* TaRu/GaP(001) contact: r2SCAN meta-GGA interface energy 0.75 J/m²
* rhombohedral Sr2NI(0001)/trigonal CaSb2O6(10-11) heterointerface: r2SCAN+rVV10 with HSE06 band edges valence offset (film less substrate) 2.39 eV, conduction offset (film less substrate) 0.39 eV
* half-Heusler TmNiSb(110)/cubic AlP(110) heterointerface: r2SCAN+rVV10 with HSE06 band edges (remark: 4f levels left out) valence offset (film less substrate) 1.41 eV, conduction offset (film less substrate) -0.47 eV
* tetragonal SnO2(100)/t-ZrO2(001) heterointerface: r2SCAN+rVV10 with HSE06 band edges valence offset (film less substrate) 0.25 eV, conduction offset (film less substrate) -2.59 eV
* PtPb4/Ge(111) contact: r2SCAN with HSE06 band edges (remark: this method failed its lab check) electron barrier 0.62 eV, hole barrier 0.03 eV
* F-43m ThNiSn(110) on F-43m ScAuSn(110): r2SCAN+rVV10 with HSE06 band edges valence offset (film less substrate) -0.58 eV, conduction offset (film less substrate) -0.50 eV
* ErSb on 3C-SiC(001): r2SCAN meta-GGA interface energy 2.06 J/m²
* Yb3Si5/InAlAs2(001) contact: r2SCAN meta-GGA interface energy 0.20 J/m²
* ZnSTe (Te content 81.25%)/InP heterojunction, (110) orientation, at the in-plane lattice constant of InP: HSE06 + spin-orbit coupling hole barrier from the first layer into the second 0.296 eV, computed first layer's gap 1.881 eV, computed second layer's gap 1.384 eV
* TaB on c-BN(001): r2SCAN meta-GGA interface energy 4.22 J/m²
* tetragonal PaAs2(001)/body-centered cubic Nb(110) stack: r2SCAN+rVV10 work of separation 3.33 J/m², shortest distance across 2.60 Å, contact potential -0.05 eV
* Nb/ZnS(110) contact: r2SCAN with HSE06 band edges (remark: this method failed a lab check: a barrier's change between two contacts on one III–V crystal; this method failed a lab check: a barrier's change between two nitrides or other such compounds on Si or Ge) electron barrier 1.11 eV, hole barrier 2.25 eV
* Pd(111)–YPO4(100) (zircon type) interface: r2SCAN+rVV10 spacing 2.11 Å
* Si→C substitution at the TiSi(010)/Si(110) junction interface, 0.8×10¹⁴ cm⁻²: r2SCAN meta-GGA (remark: another sort of site lies lower; an idealized interface; this method failed its lab check) shift of the electron barrier (doped less clean) 0.02 eV
* NaCl-type NdS(100)/tetragonal HgCdTe2(001) [zincblende (100)] stack: r2SCAN+rVV10 shortest distance across 3.10 Å, interface dipole -1.88 eV
* film of monoclinic Ni3Sn4(001) on cubic BaO(100): r2SCAN+rVV10 with HSE06 band edges (remark: this method failed a lab check: a barrier's change between two metals on one substrate) electron barrier 0.79 eV, hole barrier 2.44 eV
* Pnma CoB(001) on P21/c La2Si2O7(001): r2SCAN+rVV10 shortest distance across 1.42 Å, interface dipole 0.59 eV
* cubic Rb2PtCl6(110)/cubic GaP(110) stack: r2SCAN+rVV10 work of separation 0.42 J/m², shortest distance across 2.08 Å, interface dipole 1.10 eV
* monazite-type LaVO4(010)/tetragonal InGaP2(112) [zincblende (110)] stack: r2SCAN+rVV10 work of separation 0.82 J/m², shortest distance across 2.00 Å, interface dipole -0.64 eV
* orthorhombic NiGe(011)/cubic GaP(110) stack: r2SCAN+rVV10 (remark: this method failed a lab check: work of separation) work of separation 1.57 J/m²
* Ir(001)–CaCO3(10−14) (calcite type) interface: r2SCAN+rVV10 (remark: this method failed a lab check: a work of adhesion's change between two substrates) work of separation 0.87 J/m², work of adhesion (at most twice the metal's surface energy) 0.87 J/m², contact angle 139 degrees
* Pd(111)–Sr-terminated SrHfO3(101) (orthorhombic perovskite type) interface: r2SCAN+rVV10 (remark: this method failed a lab check: a work of adhesion's change between two substrates) work of separation 1.14 J/m², work of adhesion (at most twice the metal's surface energy) 1.14 J/m², contact angle 113 degrees
* tetragonal InGaSb2(112) [zincblende (110)]/C-type Gd2O3(110) heterointerface: r2SCAN+rVV10 with HSE06 band edges (remark: 4f levels left out) valence offset (film less substrate) 2.44 eV, conduction offset (film less substrate) -2.84 eV
* Al(001)/GaAs(001) interface with As termination and Sn on the Ga site, 1.56×10¹⁴ cm⁻²: r2SCAN meta-GGA (remark: an idealized interface; this method failed its lab check on Si and Ge) energy relative to the main interface site (in place of Ga, in the interior of GaAs) 0.76 eV, energy relative to the main interface site (in place of Ga, in the sixth atomic layer of GaAs) 0.52 eV, energy relative to the main interface site (in place of Ga, in the fourth atomic layer of GaAs) 0.30 eV, energy relative to the main interface site (in place of Ga, in the second atomic layer of GaAs) 0.00 eV
* S in place of Ge at the interface of NiGe(101) on Ge(111), 0.9×10¹⁴ per cm²: r2SCAN meta-GGA (remark: an idealized interface; this method failed its lab check) segregation energy (from the interior of Ge) -3.02 eV, segregation energy (from the interior of NiGe) -1.53 eV, shift of the electron barrier (doped less clean) -0.05 eV
* Au5Sn/Ge(110) contact: r2SCAN meta-GGA interface energy 0.38 J/m²
* P63/mmc NiAs(10-10) on Fm-3m VN(100): r2SCAN+rVV10 work of separation 1.11 J/m², shortest distance across 2.55 Å, contact potential 1.33 eV
* trirutile-type Bi2MgO6(110)/rhombohedral BaTiO3(11-20) heterointerface: r2SCAN+rVV10 with HSE06 band edges valence offset (film less substrate) -0.28 eV, conduction offset (film less substrate) -2.88 eV
* tetragonal Pd4S(001)/HfO2(010) (Pbca) stack: r2SCAN+rVV10 (remark: this method failed a lab check: work of separation) work of separation 1.67 J/m²
* CsCl-type YAg(100)/wurtzite-derived Mg2PN3(100) stack: r2SCAN+rVV10 (remark: this method failed a lab check: work of separation) work of separation 2.18 J/m²
* film of rhombohedral Ni3Se2(10-11) on monoclinic AlNbO4(001): r2SCAN+rVV10 with HSE06 band edges (remark: this method failed a lab check: a barrier's change between two metals on one substrate) electron barrier 0.73 eV, hole barrier 4.38 eV
* film of monoclinic ZrTe3(001) on orthorhombic SrGd2O4(001): r2SCAN+rVV10 with HSE06 band edges (remark: this method failed a lab check: a barrier's change between two metals on one substrate; 4f levels left out) electron barrier 2.70 eV, hole barrier 2.38 eV